compound & system & method & remark & electron affinity (EA) [eV] \\
\hline
BiSb3S6 & sheet, +1% uniaxial strain in its plane, at right angles to a shortest lattice vector & DFT (PBE) & doubtful & 3.8 \\